{"compound": "BaCuSi", "space_group": "P63/mmc", "system": "(11-20) surface", "method": "PBE", "electron work function [eV]": 2.86}
{"compound": "Al3Pt2Ir4Zr (113) surface", "space_group": "P4/mmm, tetragonal", "method": "r²SCAN", "electron work function [eV]": 4.63}
{"compound": "Hg2Mg (110) surface", "space_group": "I4/mmm, tetragonal", "method": "r²SCAN", "electron work function [eV]": 3.96}
{"compound": "PtReSc2 (311) surface", "space_group": "Fm-3m, cubic", "method": "r²SCAN+rVV10", "electron work function [eV]": 3.50}
{"compound": "fluorite-type Sn2Pt (331) surface", "method": "r²SCAN+rVV10", "electron work function [eV]": 4.47}
{"compound": "full-Heusler SnTiRu2 (100) surface", "method": "r²SCAN+rVV10", "electron work function [eV]": 3.57}
{"compound": "GaMg2 (10-10) surface", "space_group": "P-62c, hexagonal", "method": "r²SCAN", "electron work function [eV]": 3.90}
{"compound": "Ta6CN2 (10-10) surface", "space_group": "P-31m, trigonal", "method": "r²SCAN", "electron work function [eV]": 3.91}
{"compound": "Mo2Ta7Sb (001) surface", "space_group": "P4/nmm, tetragonal", "method": "r²SCAN+rVV10", "electron work function [eV]": 4.45}
{"compound": "PdSr2As (001) surface", "space_group": "Pmmn, orthorhombic", "method": "r²SCAN", "electron work function [eV]": 2.77}
{"compound": "RhNb (001) surface", "space_group": "Pmma, orthorhombic", "method": "r²SCAN+rVV10", "electron work function [eV]": 4.76}
{"compound": "L21 InZrAu2 (111) surface", "method": "r²SCAN+rVV10", "electron work function [eV]": 4.70}